Simulation summary

ωB97M-V//ωB97X-D3(BJ) predicts that the gas-phase dissociative ionization e⁻ + iPrCpH → C5H5⁺ (SMILES [C]1=CC=CC1) + iPr + 2 e⁻ (parent molecule: 1-isopropylcyclopentadiene) (remark: a ground state's spin is unsure) has a 0 K thermochemical threshold energy of 12.69 eV. a collision-limit estimate on r2SCAN-D4//PBE0-D3(BJ) predicts that the gas-phase reaction [Hf(OMe)4]2 → 2 Hf(OMe)4 (remark: not checked against measurements) has a log10 of the upper limit to the high-pressure-limit rate constant (s⁻¹) at 200 °C of 3.4, a log10 of the upper limit to the high-pressure-limit rate constant (s⁻¹) at 300 °C of 5.9 and a log10 of the upper limit to the high-pressure-limit rate constant (s⁻¹) at 400 °C of 7.7. ωB97M-V//ωB97X-D3(BJ) gives the gas-phase dissociation GaMe2(O2CH)⁻ (rearranged) → GaMe(O2CH)⁻ + CH3 (remark: not checked against measurements) a dissociation energy D_0 of 1.68 eV. rev-vdW-DF2 gives the reaction CH2C(O)O* → CHC(O)O* + H* on Rh(111) (remark: this method missed its lab check) a reaction barrier measured from the adsorbed reactant of 0.81 eV. r2SCAN gives boron-doped wurtzite Al<sub>0.67</sub>Sc<sub>0.33</sub>N (16.7% of cation sites) ((0001) film, equibiaxial strain -3%, one SQS realization (Al<sub>24</sub>Sc<sub>16</sub>B<sub>8</sub>N<sub>48</sub>), single polarization domain) (remark: not checked against measurements) a C<sub>11</sub> of 313 GPa, a C<sub>12</sub> of 175 GPa, a C<sub>13</sub> of 127 GPa, a C<sub>33</sub> of 260 GPa and a C<sub>44</sub> of 76 GPa. r2SCAN+rVV10 gives an O atom (in C4O4W; bonded to C, and to 3 Mo of the surface) of the adsorbed product of the step W(CO)5* → W(CO)4* + CO* (earlier: W(CO)6 dissociates at its bond to CO) on adsorbate-free Mo(110) (at a coverage of 0.89/nm²) (remark: the product may have lower forms) an internuclear distance of the oxygen-carbon bond of 1.34 Å, a shortest adsorbate–surface O–Mo distance of 2.17 Å, a largest O(adsorbate)–Mo(surface) bond distance of 2.55 Å and a vertical offset Δz from the highest non-H atom of the pre-adsorption surface of 1.8 Å. transition-state theory on r2SCAN+rVV10 gives the reaction SiMe2(NMe2)2 → C6H17N2Si* + H* (by C-H scission; SiMe2(NMe2)2 = bis(dimethylamino)dimethylsilane) on clean ruthenium (0001) surface (1.01 nm² supercell, gas pressure 10 Pa) (remark: this method missed its lab check on sticking probabilities) an Arrhenius activation energy E<sub>a</sub> with the adsorbed state as initial state, T = 250 °C of 0.12 eV, a log10 of the prefactor of the reaction from the adsorbed state in s⁻¹ at 250 °C of 12.3, a decadic logarithm of the rate coefficient in s⁻¹ for reaction out of the adsorbed state at 250 °C of 11.1, a log10 k<sub>r</sub> (reverse reaction, k<sub>r</sub> in s⁻¹) at 250 °C of 4.5 and a log10 of the reaction probability per surface collision at 250 °C of 0.0. optB86b-vdW on r2SCAN geometries gives Nb migration by the vacancy mechanism in NbC [Fm-3m] (self-diffusion) (remark: not checked against measurements; activation energies built on it missed their lab check) a 3D migration barrier of 5.12 eV. PW6B95-D3(BJ)//ωB97X-D3(BJ) predicts that the exchange reaction SiH<sub>2</sub>Cl<sub>2</sub>(g) + AlI<sub>3</sub>(g) → SiH<sub>2</sub>ClI(g) + AlClI<sub>2</sub>(g) (remark: not checked against measurements) has an enthalpy of activation at 298 K (singlet pathway, from separated reactants) of 32.5 kJ mol⁻¹. ωB97M-V//r2SCAN+rVV10 gives acetylacetone (enol) adsorbed on β-Si3N4(0001) with 6.0 F and 6.0 NH per nm² (molecular adsorbate, areal density 0.67 nm⁻²) (remark: not checked against measurements) an adsorption energy, defined as E(adsorbate/surface) − E(surface) − E(free adsorbate) of -0.66 eV. transition-state theory on ωB97M(2)//PBE0-D3(BJ) predicts that the gas-phase reaction Ti(vinyl)(NMe2)3 → TiH(NMe2)3 + C2H2 (remark: not checked against measurements) has a base-10 logarithm of the high-pressure limiting rate constant (in s⁻¹) at 200 °C of -9.3, a base-10 logarithm of the high-pressure limiting rate constant (in s⁻¹) at 300 °C of -5.4 and a base-10 logarithm of the high-pressure limiting rate constant (in s⁻¹) at 400 °C of -2.6. PBEsol ΔSCF on r2SCAN+rVV10 geometries gives an N atom (in a molecule with no bond to the surface; bonded to 2 C and Hf; one of 4 alike) of intact adsorbed Hf(NEtMe)4 on (101) surface of α-cristobalite SiO<sub>2</sub> with a single-silanol density of 4.9 nm⁻² (at a coverage of 0.61/nm²) (remark: not checked against measurements; at best metastable, as a reacted form is lower) a XPS chemical shift of N 1s referenced to N bonded to 2 C and one Hf in TEMAHf vapor of 0.21 eV. r2SCAN predicts that cubic AsGa [F-43m] (under [211] uniaxial tensile stress) has a length of the most stretched Ga–As bond at 12.5% tensile strain of 2.658 Å, a length of the most stretched Ga–As bond at 15% tensile strain of 2.719 Å, a length of the most stretched Ga–As bond at 17.5% tensile strain of 2.798 Å, a length of the most stretched Ga–As bond at 20% tensile strain of 2.886 Å and a length of the most stretched Ga–As bond at 22.5% tensile strain of 3.032 Å. B3LYP-D4/C-PCM with no outer waters gives the uncharged aqueous species [Zr(C<sub>10</sub>H<sub>12</sub>N<sub>2</sub>O<sub>8</sub>)(H<sub>2</sub>O)<sub>2</sub>] (dodecahedral, singlet, ligand bound by 2 amine N and 4 carboxyl O; ligand, in any protonation state: ethylenediaminetetraacetate) a shortest Zr–ligand bond distance among the carboxyl O donors of 2.114 Å, a longest Zr–O coordination bond length to a carboxyl donor atom of 2.147 Å, a zirconium–amine nitrogen bond length of 2.462 Å and a Zr–OH2 bond length of 2.325 Å. r2SCAN predicts that a tantalum dopant on an aluminum site (TaAl) in α-Al<sub>2</sub>O<sub>3</sub> [R-3c] (defect charge of +2) has a distance between Ta and its 3 nearest O neighbours of 1.91 Å, a Ta–O bond-stretching force constant (3 nearest O neighbours) of 19.2 eV/Å², a tantalum–oxygen separation for the 4th to 6th closest neighbouring oxygen atoms of 2.04 Å and a Ta–O stretching force constant for the 4th to 6th nearest O atoms of 7.7 eV/Å². LC-ωPBE-D3(BJ)/SMD//B3LYP-D4 predicts that the aqueous cleavage of the Ge-Si bond of Ge(SiH3)(OH)2-SiH3 (a cluster model of SiGe) by H3PO4 (3 further explicit waters, etchant at 1 mol/L, an alternative to the lowest path found, direct path with no adduct) (remark: this method missed its lab check; ωB97M-V's barriers for Ge and SiGe are far above those from measured etch rates) has a ΔG‡(25 °C, largest rise from reactants or any earlier minimum) of 171.1 kJ mol⁻¹. r2SCAN predicts that an O atom (bonded to 2 In and 2 Zn at 2.00 to 2.20 Å) in InGaZnO<sub>4</sub> with an amorphous structure (quenched sample no. 1, free of defects) (remark: such values missed their lab check; a learned potential made the glass) has a ¹⁷O C_Q of -1.79 MHz and a quadrupolar asymmetry of 0.59. r2SCAN+rVV10 gives the band of the antisymmetric N-H stretch of NH2 bonded to Si (one mode per cell) at the reacting site after the step NH3(g) → NH2* + H* (at two bonded surface atoms (bare Si and bare Si)) on (110)-oriented silicon with hydrogen surface termination outside the reaction site (lateral cell size 1.3 nm²) (remark: the product may have lower forms) an average length of the stretching bonds of 1.011 Å and a Cartesian spring constant between the bonded atoms along the internuclear axis of 41.8 eV/Å². r2SCAN gives Co at the Cu(111)/Ta<sub>2</sub>N(0001) coincidence interface (trigonal Ta<sub>2</sub>N, Ta-terminated) (solute occupying an Cu site 3.2 Å from the interface plane, one per 0.72 nm², surface cells matched 13:9, rotated by 13.9°, Ta<sub>2</sub>N strained -1.2% and -1.2%) (remark: not checked against measurements; an idealized interface, with no sites tried inside the Ta2N) an impurity segregation energy with respect to the substitutional position in bulk Cu (negative = attractive) of -0.01 eV. r2SCAN predicts that V_O–2F complex near the interface of a-Al<sub>2</sub>O<sub>3</sub> on a-InGaZnO<sub>4</sub> (2.0 Å into the a-Al<sub>2</sub>O<sub>3</sub> from interface 2) (remark: one site in one model; a lower structure may be missing; not checked against measurements) has a reaction energy of passivation with F<sub>2</sub> as the atomic reservoir, E<sub>F</sub> at midgap of amorphous InGaZnO<sub>4</sub> (negative if exothermic) of -5.86 eV and an energy of the passivation reaction with 2 HF that releases H<sub>2</sub> (negative = exothermic), E<sub>F</sub> at midgap of amorphous InGaZnO<sub>4</sub> of -0.22 eV. rev-vdW-DF2 gives the NH<sub>2</sub> adlayer on the Si-terminated CoSi<sub>2</sub>(111) surface (simulation cell of 1.12 nm² in the surface plane) a Φ(θ = 8.1 nm⁻²) of 2.82 eV and a Bader net charge per adsorbed species (mean) at 8.1/nm² of -0.70 e. transition-state theory on PBE0-D3(BJ) predicts that the gas-phase reaction Si2H6 + NH3 → SiH2(SiH3)(NH2) + H2 (remark: not checked against measurements; the barrier from the reactants' complex may be much higher) has a base-10 logarithm of the per-molecule reaction rate in s⁻¹ at 200 °C and p(co-reactant) = 100 Pa of -13.1, a base-10 logarithm of the per-molecule reaction rate in s⁻¹ at 300 °C and p(co-reactant) = 100 Pa of -10.3 and a base-10 logarithm of the per-molecule reaction rate in s⁻¹ at 400 °C and p(co-reactant) = 100 Pa of -8.2. HSE06 predicts that interstitial C in monoclinic HfO2 [P21/c] (net spin 1 μB at charge -1 and 0 μB at charge -2, in a metastable form at charge -1) (remark: one charge is never the lowest (negative U)) has a charge-state transition level (-1/-2) referenced to the VBM of 3.39 eV and a charge-state transition level (-1/-2) under the CBM of 2.33 eV. r2SCAN predicts that an In atom (neighbours O at 2.08, 2.09, 2.15, 2.16 and 2.33 Å; nearest metal Zn at 3.11 Å; 3.46 Å from the defect) at interstitial H (charge 0; as H on metal; nearest metals Zn at 1.7 Å, Zn at 1.8 Å, Zn at 2.5 Å, Zn at 2.8 Å and Zn at 2.8 Å) in amorphous ternary oxide containing indium and zinc in a mole ratio of 1 to 3 (remark: a learned potential made the glass; the structure isn't a minimum in HSE06; this form is never the stable one in HSE06) has a l = 0 component of the spin population in the atom's PAW augmentation sphere of -0.001 electrons, an atomic p spin population (PAW sphere) of -0.001 electrons and a d component of the site-projected spin magnetisation (PAW sphere) of 0.000 electrons. PBEsol on HSE06 geometries predicts that a complex of a vacancy on the oxygen sublattice and a vacancy on the oxygen sublattice (VO–VO) in m-O<sub>2</sub>Zr (charge -1, spin 1/2, on the O site with 4 Zr at a mean 2.21 Å and the O site with 4 Zr at a mean 2.21 Å, about Ci symmetry, nucleus: Zr with 7 O at 2.05 to 2.28 Å, 4.07 Å from the atom with the most spin, mean of 2 alike) (remark: hardly checked against measurements for such a metal; the orbital term is left out, and may be large; the isotropic part lacks core polarization) has a Zr-91 spin-dipolar hyperfine constant A<sub>dip</sub> (A∥ = A<sub>iso</sub> + 2A_dip) of 0.12 MHz. transition-state theory on rev-vdW-DF2//r2SCAN+rVV10 (no better than guessing on published processes) predicts that the initial uptake of MoO2Cl2 after the inhibitor benzotriazole (100 Pa; a layer with a one-molecule gap in each cell wherever it stays) on clean Mo(110) compared with amorphous SiO<sub>2</sub> with an OH density of 4.1 nm⁻² (under 10 Pa of precursor) (remark: this method missed its lab check on sticking probabilities; first steps on ideal surfaces, not a film's selectivity; one patch of a glass that a learned potential made; the slab has a lower form; this approach missed its lab check on selectivity; uptake on Mo(110) may be too high; uptake on SiO2 may be too low) has a decadic logarithm of the uptake rate ratio r(Mo(110))/r(SiO<sub>2</sub>) at 250 °C of 7.3 and a decadic logarithm of the uptake rate ratio r(Mo(110))/r(SiO<sub>2</sub>) at 400 °C of 6.7. HSE06+rVV10 on r2SCAN+rVV10 geometries predicts that one K atom on unsupported monolayer h-BN with a hole formed by removing one N and its three neighbours, its 6 rim atoms each bonded to one H (as-landed position, N<sub>sheet</sub> = 74 with PBC) has a highest occupied molecular orbital (HOMO) energy with respect to the vacuum on the atom's side of the sheet of -2.68 eV and an ε<sub>LUMO</sub> relative to E<sub>vac</sub> on the atom's side of -1.89 eV. optB88-vdW//rev-vdW-DF2 predicts that the SiF<sub>4</sub> adsorbate on the Si termination of hexagonal MoSi<sub>2</sub>(10-11) (remark: the same calculation in rev-vdW-DF2 missed its lab check) has an energy of adsorption (negative = exothermic) of -0.30 eV and a ΔE<sub>f</sub> (vs. HF(g), SiH<sub>4</sub>(g), H<sub>2</sub>(g)) of -5.65 eV. CCSD(T)//ωB97X-D3(BJ) predicts that electron-induced heterolytic cleavage of gas-phase InO into the In cation and the O anion (remark: not checked against measurements) has a 0 K thermochemical threshold energy of 7.65 eV. rev-vdW-DF2 predicts that dissociation of adsorbed RuH<sub>2</sub> into RuH* and H* on Al-terminated RuAl(100) (remark: this method puts whole depositions too far uphill) has a Δ<sub>r</sub>E for separately adsorbed species of 0.81 eV. scalar-relativistic r2SCAN gives a free pair of neutral sulfur and titanium atoms (lowest state found, a positive value means Ti is the positive end of the dipole) a dipole moment at a separation of 0.45 Å of 7.41 D, a dipole moment at a separation of 0.5 Å of 3.89 D, a dipole moment at a separation of 0.6 Å of 2.96 D, a dipole moment at a separation of 0.7 Å of 2.31 D, a dipole moment at a separation of 0.8 Å of 1.53 D and a dipole moment at a separation of 0.9 Å of 1.79 D. PBE0-D3(BJ) predicts that gaseous SiMe3(NiPr2) has a molecular dipole moment of 0.45 D, an ε<sub>HOMO</sub> of -5.91 eV, a computed HOMO-LUMO energy gap of 5.67 eV, a zero point energy of 805.3 kJ mol⁻¹, a S°(298 K) of 527 J/(mol K) and a harmonic wavenumber of the strongest infrared band of 850 1/cm.